HSE06 on r2SCAN geometries run on amorphous gallium zinc oxide with an atomic Ga:Zn ratio of 5:1, Ga atom (neighbours O at 1.89, 1.95, 1.95, 1.99 and 2.02 Å; nearest metal Ga at 2.92 Å; 1.82 Å from the defect) at an O vacancy (charge +2; the missing O was bonded to 3 Ga; nearest metals Ga at 1.8 Å, Ga at 1.9 Å, Ga at 2.6 Å, Ga at 3.2 Å and Ga at 3.3 Å) (remark: such values missed their lab check; a learned potential made the glass; includes a lasting rearrangement of the glass) finished: ⁷¹Ga C_Q = 30.1 MHz, quadrupole asymmetry parameter η = 0.59